Computed values

We ran PBEsol on RbZnSb in P-6m2 and found that its lowest q = 0 optical phonon frequency ν_opt (minus sign if imaginary) is 61.44 cm^-1, its average lattice thermal conductivity at 300 K is 2.661 W/(m·K), its lattice thermal conductivity κ_⊥ (normal to c) at 300 K is 3.409 W/(m·K), its κ_ph ∥ c at 300 K is 1.165 W/(m·K) and its orientation-averaged phonon thermal conductivity at 300 K for isotopically pure material is 2.716 W/(m·K).
When ordered Mg₀.₅Zn₀.₂₅Cd₀.₂₅Te in I-4 is calculated with r²SCAN, the lowest q = 0 optical phonon frequency ν_opt (minus sign if imaginary) is 49.40 cm^-1, the mean clamped-ion dielectric constant is 6.121, the direction-averaged n(0) is 2.474 and the birefringence (n_e − n_o) is 0.012.
We ran PBEsol on VRu₃ in Pmm2 and found that its lowest q = 0 optical phonon frequency ν_opt (minus sign if imaginary) is 120.2 cm^-1.
When MgLu2SiO6 in I4/m is calculated with MACE-MPA-0 (machine-learned potential), the lowest q = 0 optical phonon frequency ν_opt (minus sign if imaginary) is -205.8 cm^-1.